First-principles data

At the r2SCAN+rVV10 level, ScInAlN3 (Cm) (Cm order with 29% unlike pairs) shows a calculated band gap of 2.13 eV.
According to SevenNet-l3i5+D3(BJ) (machine-learned potential), In4Te2SeS (No. 156) has an average volume per atom of 31.9 A^3/atom.
According to r2SCAN+rVV10, CdIn2SiO6 (No. 187) has an average volume per atom of 12.5 A^3/atom.
According to DFT-PBEsol, CaZn3O4 (Amm2) (remark: doubtful: it relaxed to a cell whose proportions differ from the given one's by over 8%) has an average volume per atom of 13.1 A^3/atom.
According to MACE-MPA-0 (machine-learned potential), PdCoGe2 (No. 25) has a softest optical mode frequency at q = 0 (negative if unstable) of 88.33 1/cm.
According to DFT-PBE, PdPt2 (No. 194) has a ρ_calc of 17.39 g/cc, an average nearest-neighbor distance of 2.633 Å, a cell parameter a of 4.516 Å, a unit-cell parameter c of 5.367 Å and an average distance from the Pt site to its first coordination shell of 2.854 Å.
According to DFT-PBE, PtNiGe2 (No. 26) has a DOS near E_F (about ±0.2 eV) of 0.320 states/eV per atom.
At the DFT-HSE06 level, gamma-CuBr shows a calculated direct band gap of 2.131 eV. Experiment gives it a band gap of 3.08 eV (γ, cubic, direct, at low temperature).